Simulation summary

- WCrTc<sub>2</sub> (space group Fm-3m): r²SCAN density ρ 12.42 g/cm^3, formation energy with respect to competing phases 45 meV/atom, energy of cohesion 5.95 eV per atom, DOS at E<sub>F</sub> 0.80 per eV per atom
- cubic cobalt monoxide (space group Fm-3m): r²SCAN density ρ 6.58 g/cm^3, formation energy with respect to competing phases 120 meV/atom, energy of cohesion 4.86 eV per atom [experimental value: density = 6.44 g/cm³ (rock salt, 303 K, X-ray density), cohesive energy = 937 kJ/mol (heats of formation)]
- CuTiSbS<sub>4</sub> (space group P2<sub>1</sub>/m): r2SCAN+rVV10 density ρ 4.16 g/cm^3, formation energy with respect to competing phases 63 meV/atom, energy of cohesion 4.24 eV per atom
- Sn<sub>3</sub>O<sub>2</sub> (space group P4/nmm): r2SCAN+rVV10 density ρ 6.64 g/cm^3, formation energy with respect to competing phases 136 meV/atom, energy of cohesion 4.25 eV per atom, DOS at E<sub>F</sub> 0.25 per eV per atom
- FeTiO3 (space group Cc): r2SCAN+U density ρ 4.79 g/cm^3, formation energy with respect to competing phases 25 meV/atom [experimental value: FeTiO3 (rhombohedral, R-3): density = 4.72 g/cm³ (298 K)]
- Bi<sub>3</sub>O<sub>4</sub> (space group Fm-3m): r2SCAN+rVV10 density ρ 8.04 g/cm^3, formation energy with respect to competing phases 330 meV/atom, energy of cohesion 3.67 eV per atom, DOS at E<sub>F</sub> 0.36 per eV per atom
- ZnFeInO<sub>4</sub> (space group P2<sub>1</sub>/c): r2SCAN+U density ρ 5.99 g/cm^3, formation energy with respect to competing phases -1 meV/atom
- Ru<sub>2</sub>InSb<sub>5</sub> (space group P2<sub>1</sub>/c): r2SCAN+rVV10 density ρ 8.26 g/cm^3, formation energy with respect to competing phases 58 meV/atom, energy of cohesion 3.97 eV per atom, DOS at E<sub>F</sub> 0.19 per eV per atom
- Ag<sub>3</sub>Cl<sub>2</sub>F (space group I4/mmm): r²SCAN density ρ 5.94 g/cm^3, formation energy with respect to competing phases 15 meV/atom, energy of cohesion 2.81 eV per atom
- WRe<sub>2</sub>Os<sub>2</sub>C (space group P-6m2): r²SCAN density ρ 20.03 g/cm^3, formation energy with respect to competing phases 131 meV/atom, energy of cohesion 7.82 eV per atom, DOS at E<sub>F</sub> 0.53 per eV per atom
- GaNbO3 (space group C2/m): r²SCAN density ρ 6.02 g/cm^3, formation energy with respect to competing phases 90 meV/atom, energy of cohesion 5.85 eV per atom
- MgGa2GeO6 (space group P-1): r²SCAN density ρ 5.18 g/cm^3, formation energy with respect to competing phases 5 meV/atom, energy of cohesion 5.05 eV per atom
- SrMo<sub>2</sub>O<sub>7</sub> (space group P1): r²SCAN density ρ 4.54 g/cm^3, formation energy with respect to competing phases 38 meV/atom, energy of cohesion 5.75 eV per atom
- MgTi<sub>3</sub>O<sub>4</sub> (space group Cm): r2SCAN+U density ρ 4.48 g/cm^3, formation energy with respect to competing phases 62 meV/atom, DOS at E<sub>F</sub> 0.06 per eV per atom
- LaAu2InO4 (space group P2/c): r²SCAN density ρ 9.05 g/cm^3, formation energy with respect to competing phases 201 meV/atom, energy of cohesion 4.71 eV per atom
- ZrAg<sub>3</sub>Si (space group P2<sub>1</sub>/m): r²SCAN density ρ 8.41 g/cm^3, formation energy with respect to competing phases 33 meV/atom, energy of cohesion 4.15 eV per atom, DOS at E<sub>F</sub> 0.28 per eV per atom
- niobium monofluoride (space group Pmmn): r²SCAN density ρ 5.82 g/cm^3, formation energy with respect to competing phases 296 meV/atom, energy of cohesion 5.47 eV per atom, DOS at E<sub>F</sub> 0.52 per eV per atom
- CaPt<sub>3</sub>P<sub>2</sub>F<sub>2</sub> (space group C2/m): r²SCAN density ρ 8.69 g/cm^3, formation energy with respect to competing phases 211 meV/atom, energy of cohesion 5.18 eV per atom, DOS at E<sub>F</sub> 0.17 per eV per atom
- La<sub>2</sub>Th<sub>3</sub> (space group I4/mmm): r2SCAN+rVV10 density ρ 9.96 g/cm^3, formation energy with respect to competing phases 46 meV/atom, energy of cohesion 5.46 eV per atom, DOS at E<sub>F</sub> 1.37 per eV per atom
- Zn<sub>3</sub>NiTe<sub>5</sub> (space group Cm): r2SCAN+rVV10 density ρ 6.32 g/cm^3, formation energy with respect to competing phases 60 meV/atom, energy of cohesion 2.88 eV per atom
- LaAlZrO<sub>5</sub> (space group Pbam): r²SCAN density ρ 5.43 g/cm^3, formation energy with respect to competing phases 131 meV/atom, energy of cohesion 6.96 eV per atom
- Ba<sub>2</sub>AgTaO<sub>5</sub> (space group R3): r²SCAN density ρ 6.83 g/cm^3, formation energy with respect to competing phases 42 meV/atom, energy of cohesion 5.92 eV per atom
- Ag<sub>2</sub>SnTe<sub>3</sub> (space group P-3m1): r2SCAN+rVV10 density ρ 7.57 g/cm^3, formation energy with respect to competing phases 40 meV/atom, energy of cohesion 3.01 eV per atom, DOS at E<sub>F</sub> 0.61 per eV per atom
- germanium phosphide (space group Fm-3m): r2SCAN+rVV10 density ρ 5.09 g/cm^3, formation energy with respect to competing phases 141 meV/atom, energy of cohesion 3.68 eV per atom, DOS at E<sub>F</sub> 0.26 per eV per atom [experimental value: GeP (tetragonal high-pressure phase (distorted NaCl), quenched, I4mm): density = 4.9 g/cm³ (X-ray density)]
- α-germanium: r²SCAN density ρ 5.28 g/cm^3, formation energy with respect to competing phases 1 meV/atom, energy of cohesion 3.88 eV per atom [experimental value: density = 5.35 g/cm³ (diamond type), cohesive energy = 372 kJ/mol (bulk heat of sublimation)]
- Y<sub>4</sub>Mn<sub>3</sub>Ga<sub>4</sub>Al (space group R3m): r²SCAN density ρ 5.78 g/cm^3, formation energy with respect to competing phases 128 meV/atom, energy of cohesion 3.87 eV per atom, DOS at E<sub>F</sub> 0.59 per eV per atom
- PtO(OH)<sub>2</sub> (space group P2<sub>1</sub>2<sub>1</sub>2<sub>1</sub>): r²SCAN density ρ 8.02 g/cm^3, energy of cohesion 3.89 eV per atom
- Cu<sub>4</sub>HfO<sub>4</sub> (space group P2<sub>1</sub>/c): r²SCAN density ρ 7.12 g/cm^3, formation energy with respect to competing phases 60 meV/atom, energy of cohesion 5.25 eV per atom
- NiCr<sub>2</sub>ZrO<sub>6</sub> (space group Pca2<sub>1</sub>): r2SCAN+U density ρ 5.77 g/cm^3, formation energy with respect to competing phases 73 meV/atom
- MgMn<sub>2</sub>Rh<sub>2</sub>P<sub>4</sub> (space group P2<sub>1</sub>/m): r2SCAN+rVV10 density ρ 5.77 g/cm^3, formation energy with respect to competing phases 155 meV/atom, energy of cohesion 4.43 eV per atom, DOS at E<sub>F</sub> 0.42 per eV per atom
- Li2Al2CrO5 (space group C2/m): r2SCAN+U density ρ 3.72 g/cm^3
- Sc4Ni2In3Si (space group Pmm2): r²SCAN density ρ 5.89 g/cm^3, formation energy with respect to competing phases 90 meV/atom, energy of cohesion 4.31 eV per atom, DOS at E<sub>F</sub> 0.47 per eV per atom